DFT results

interstitial Ga in amorphous SiO$_2$, net charge +3, Fermi energy at midgap, cell average over ground-state sites by HSE06 on r2SCAN geometries (remark: not checked against measurements; a learned potential made the glass) -> incorporation energy relative to an isolated Ga atom 3.06 eV
TiB2 [P6/mmm], Ag on B's site, rich limits set by the pure elements or spontaneous vacancies, ignoring other compounds by r2SCAN meta-GGA (remark: not checked against measurements; may not be converged with the cell's size) -> solution energy of Ag under Ti-rich conditions, relative to bulk Ag 5.79 eV, solution energy of Ag under B-rich conditions, relative to bulk Ag 7.47 eV
divanadium nitride [P$\bar{3}$1m], cobalt at the vanadium position by PBEsol on r2SCAN geometries (remark: not checked against measurements) -> Co impurity formation energy, referenced to bulk Co and bulk V 1.95 eV
TaN [P-6m2], Ti on Ta's site by PBEsol on r2SCAN geometries (remark: not checked against measurements) -> Ti impurity formation energy, referenced to bulk Ti and bulk Ta -0.73 eV